Calculated properties

formula & space group & system & functional & remark & average band velocity magnitude at E_F [10⁵ m/s] \\
\hline
MgHfZr2 & Pmm2, no. 25 & at p = 4 GPa & DFT-PBEsol & doubtful & 2.119 \\